Computed values

amorphous indium tin zinc oxide with In:Sn:Zn = 3:1:2 / HSE (remark: a learned potential made the glass; not checked against measurements) / atomic contribution of In to the conduction-band edge state 28 % / atomic contribution of Sn to the conduction-band edge state 8 % / atomic contribution of Zn to the conduction-band edge state 12 % / atomic contribution of O to the conduction-band edge state 51 %
amorphous indium hafnium zinc oxide with In:Hf:Zn = 3:1:2 / HSE (remark: a learned potential made the glass; not checked against measurements) / atomic contribution of In to the conduction-band edge state 31 % / atomic contribution of Hf to the conduction-band edge state 2 % / atomic contribution of Zn to the conduction-band edge state 13 % / atomic contribution of O to the conduction-band edge state 53 %
amorphous oxide of indium and antimony, metal atomic ratio 5:1 / HSE (remark: a learned potential made the glass; not checked against measurements) / atomic contribution of In to the conduction-band edge state 40 % / atomic contribution of Sb to the conduction-band edge state 7 % / atomic contribution of O to the conduction-band edge state 53 %
amorphous indium gallium zinc oxide with In:Ga:Zn = 2:2:1 / HSE (remark: a learned potential made the glass) / atomic contribution of In to the conduction-band edge state 26 % / atomic contribution of Ga to the conduction-band edge state 14 % / atomic contribution of Zn to the conduction-band edge state 8 % / atomic contribution of O to the conduction-band edge state 52 %
amorphous In-Si-Zn oxide (In:Si:Zn = 3:1:2) / HSE (remark: a learned potential made the glass; not checked against measurements) / atomic contribution of In to the conduction-band edge state 33 % / atomic contribution of Si to the conduction-band edge state 2 % / atomic contribution of Zn to the conduction-band edge state 13 % / atomic contribution of O to the conduction-band edge state 52 %
amorphous In-Ga-Zn oxide (In:Ga:Zn = 3:1:1) / HSE (remark: a learned potential made the glass) / atomic contribution of In to the conduction-band edge state 34 % / atomic contribution of Ga to the conduction-band edge state 6 % / atomic contribution of Zn to the conduction-band edge state 8 % / atomic contribution of O to the conduction-band edge state 52 %